First-principles data

Task: estimate the DFT-HSE06 result for a threefold-coordinated As with a dangling bond, bonded to one As, one Ga and one In, near the interface of Al2O3 on the As-terminated In0.5Ga0.5As(001) surface (1.3 Å into the In0.5Ga0.5As from interface 1, the upper As-terminated (001) face of In0.5Ga0.5As against Al2O3, total charge 0, reaction: among the atoms of As-H + HCl, a step that breaks As-H and As-H and forms H-H) (remark: one path at one site in one model; a more direct path may be much lower; not checked against measurements).
Answer: forward barrier height 1.82 eV and reverse barrier 0.93 eV

Q: What does DFT-HSE06 give for Si_2O≡Si dangling bond near the Si(001)/HfSiO4 interface (0.6 Å into the Si from interface 2, the lower (001) face of Si against HfSiO4, total charge 0, reaction: Si-H → bare Si + H on a nearby anion) (remark: one path at one site in one model; this method missed its lab check)?
A: The forward barrier height is 2.41 eV, the reverse barrier is 0.57 eV and the E_FS − E_IS is 1.84 eV.